Simulation summary

DFT (r2SCAN) predicts that Zr<sub>2</sub>CN [P4/mmm] has a nearest neighbours (Zr–C) of 2.32 Å and a nearest neighbours (Zr–N) of 2.32 Å.
r2SCAN+rVV10 predicts that Ge2Te2Se [Cmc21] has a nearest neighbours (Ge–Se) of 2.51 Å and a nearest neighbours (Ge–Te) of 2.79 Å.
DFT (r2SCAN) gives KScO<sub>2</sub> [R-3m] a nearest neighbours (Sc–O) of 2.15 Å and a nearest neighbours (K–O) of 2.70 Å.
DFT (r2SCAN) predicts that NaBaPdH3 [P63/mmc] has a nearest neighbours (Pd–H) of 1.73 Å, a nearest neighbours (Na–H) of 2.33 Å and a nearest neighbours (Ba–Pd) of 3.03 Å.
DFT (r2SCAN) gives GaMo<sub>4</sub>Se<sub>8</sub> [F-43m] a nearest neighbours (Ga–Se) of 2.42 Å and a nearest neighbours (Mo–Se) of 2.46 Å.
DFT (r2SCAN) predicts that AgIrAsO<sub>6</sub> [P-31c] has a nearest neighbours (As–O) of 1.85 Å, a nearest neighbours (Ir–O) of 1.94 Å and a nearest neighbours (Ag–O) of 2.33 Å.
DFT (r2SCAN) predicts that MoRhP [Pnma] has a nearest neighbours (Rh–P) of 2.28 Å and a nearest neighbours (Mo–P) of 2.33 Å.
r2SCAN+U predicts that Zn2VO4 [P4122] has a nearest neighbours (V–O) of 1.88 Å and a nearest neighbours (Zn–O) of 1.96 Å.